Q: What does r²SCAN+SOC give for K₂Cu [P6/mmm]?
A: The near-Fermi-level density of states (DOS, window half-width ≈ 0.2 eV) is 0.393 states/eV per atom and the mean magnitude of the group velocity on the Fermi surface is 6.409 10⁵ m/s.

Task: estimate the DFT-r2SCAN result for Ag₂SiO₃ [P2₁2₁2₁] ([010] axis strained by +1.6%, remaining dimensions unchanged).
Answer: conduction-band effective mass 0.50 m_0

Task: estimate the DFT-PBEsol result for Ba2ZnWO6 [Fm-3m].
Answer: B0 143 GPa

Q: What does DFT-r2SCAN give for Co2Sn3Pb [Fmm2]?
A: The mass per unit volume is 10.10 g/cc, the avg. NN distance rNN is 2.723 angstrom, the a-axis length is 5.491 angstrom, the b-axis lattice constant is 9.083 angstrom, the lattice constant c is 8.983 angstrom and the ⟨dNN⟩ (Co site, 10-fold coordination) is 2.747 angstrom.

Q: What does PET-OMat-S (machine-learned potential) give for MgIrSn2 [Cmcm] (+1.5% uniaxial strain along [001])?
A: The mean atomic volume is 21 Å^3/atom.

Task: estimate the DFT-r2SCAN result for CdZnSSe [R3m] (+2.25% shear strain between [1-100] and [0001]).
Answer: avg. NN distance rNN 2.437 angstrom, shortest S–X distance (X in the first shell) 2.322 angstrom and maximum first-shell S–neighbour separation r_max 2.524 angstrom

Task: estimate the DFT-HSE06 result for In₃Se [I4/mmm].
Answer: near-Fermi-level density of states (DOS, window half-width ≈ 0.2 eV) 0.321 states/eV per atom and total energy with respect to the Imm2 structure 86.08 meV atom⁻¹

Task: estimate the DFT (LDA) result for Sr₂Pd₂Ag [C2/c].
Answer: heat of formation -0.6 eV per atom

Q: What does DFT-PBEsol give for KAsH₄ [C2]?
A: The harmonic average of the effective mass of holes over crystal directions is 0.411 m_0, the Voigt–Reuss–Hill shear modulus is 6.72 GPa, the VRH-averaged elastic modulus E is 16.91 GPa, the Poisson's ratio (Voigt–Reuss–Hill average) is 0.258 and the longitudinal sound velocity vl (polycrystalline) is 3.016 km s⁻¹.

Task: estimate the r²SCAN+rVV10 result for Ca₃Al₂P₄ [C2/c] (remark: doubtful: it includes the strain energy of another functional's geometry).
Answer: heat of formation -1.2 eV per atom

Task: estimate the HSE06+D3(BJ) result for ordered GaSe₀.₇₅S₀.₂₅ [P6₃mc] (uniaxial strain ∥ [11̄00]: -2.4%).
Answer: calculated band gap Eg 1.9 eV

Task: estimate the rVV10 result for C8H2Cl4O4 [C2/m] (remark: without LO-TO splitting).
Answer: highest-frequency Γ mode without LO–TO splitting 2891 cm^-1

Task: estimate the G0W0+BSE result for C₆H₈B₂O₄ [P1̄] (under biaxial strain of +1.2% in the (010) plane).
Answer: binding energy Eb of the lowest-energy direct exciton 1.507 eV, lowest dipole-allowed exciton energy 4.413 eV and index of refraction at 589 nm (excitons included) 1.735

Task: estimate the DFT-PBEsol result for GaNbO₄ [Cmmm].
Answer: harmonic average of the effective mass of holes over crystal directions 1.756 m_0, Voigt–Reuss–Hill shear modulus 97.41 GPa, VRH-averaged elastic modulus E 251.5 GPa, Poisson's ratio (Voigt–Reuss–Hill average) 0.291 and longitudinal sound velocity vl (polycrystalline) 7.573 km s⁻¹

Task: estimate the MACE-MPA-0 (machine-learned potential) result for Ti₅Mo₄Ru [P4/mmm].
Answer: heat of formation -0.2 eV per atom

Task: estimate the SOGGA result for ScTiAg₄ [P4/mmm].
Answer: near-Fermi-level density of states (DOS, window half-width ≈ 0.2 eV) 0.444 states/eV per atom, spin polarization ratio near the Fermi energy 15.54 % and maximum spin magnetic moment on a single atom 0.418 μ_B

Task: estimate the vdW-DF3-opt2 result for Hf₄CdC₂As [P6̄m2].
Answer: calculated band gap Eg 0.0 eV

Task: estimate the PET-OMat-S (machine-learned potential) result for Zn₂N [P4₂/mnm] (remark: without LO-TO splitting).
Answer: highest-frequency Γ mode without LO–TO splitting 401 cm^-1

Q: What does DFT-r2SCAN give for Hf₂Zr₄MnSn₂ [Amm2] (remark: without LO-TO splitting)?
A: The highest-frequency Γ mode without LO–TO splitting is 221 cm^-1.

Task: estimate the DFT-PBEsol result for Ba2ZrPdO6 [Fm-3m].
Answer: Voigt–Reuss–Hill shear modulus 97.22 GPa, VRH-averaged elastic modulus E 243.8 GPa, C11 324.3 GPa, C12 85.41 GPa and C44 84.69 GPa

Task: estimate the r²SCAN+D3(BJ) result for AgIrS₂ [P3̄m1].
Answer: harmonic average of the effective mass of holes over crystal directions 0.404 m_0

Q: What does DFT-HSE06 give for orthorhombic antiperovskite Ca₃SiO [Pnma]?
A: The maximum first-shell Si–neighbour separation r_max is 3.572 angstrom.

Q: What does DFT (LDA) give for Y3CoAl3Si2 [P-62m] (+4.5% shear strain between [0001] and [1-100])?
A: The calculated band gap Eg is 0.0 eV.

Task: estimate the DFT-r2SCAN result for ordered CuGa₀.₅Al₀.₅Se₂ [Aem2].
Answer: mass per unit volume 5.132 g/cc, avg. NN distance rNN 2.383 angstrom, a-axis length 7.918 angstrom, b-axis lattice constant 7.934 angstrom and lattice constant c 11.12 angstrom

Q: What does DFT-PBEsol give for Cu₂NiO₂ [C2/c] (up-up-down-down magnetic structure)?
A: The avg. NN distance rNN is 1.849 angstrom.

Task: estimate the DFT-PBEsol result for AuAg₄CuSn₄ [Pm] (under biaxial strain of -1% in the (001) plane).
Answer: a-axis length 5.862 angstrom, b-axis lattice constant 4.576 angstrom, lattice constant c 7.722 angstrom, mass per unit volume 9.411 g/cc, avg. NN distance rNN 2.761 angstrom and shortest Au–X distance (X in the first shell) 2.767 angstrom

Q: What does rev-vdW-DF2 give for Ti₄SnS₁₀ [C2/m] (same cell size and shape as Hf₄SnS₁₀)?
A: The harmonic average of the effective mass of holes over crystal directions is 0.901 m_0.

Task: estimate the rev-vdW-DF2 result for CaAu₅Si₂ [Immm] (remark: doubtful: it includes the strain energy of another functional's geometry).
Answer: heat of formation -0.3 eV per atom

Q: What does DFT-HSE06 give for TaPt₃ [I4/mmm]?
A: The heat of formation is -0.8 eV per atom.

Task: estimate the DFT-r2SCAN result for SnS₂ [Fd3̄m] (sheared by +2.4% between the [001] and [110] axes).
Answer: harmonic average of the effective mass of holes over crystal directions 0.855 m_0, elastic strain energy 1.646 meV atom⁻¹ and shearing stress (τ) 0.930 GPa

Q: What does DFT-PBEsol give for FeCoSn4 [I422]?
A: The calculated band gap Eg is 0.0 eV.

Task: estimate the EAM (force field) result for CoCu4Al7 [Cmm2] (at 4 GPa).
Answer: mean atomic volume 15 Å^3/atom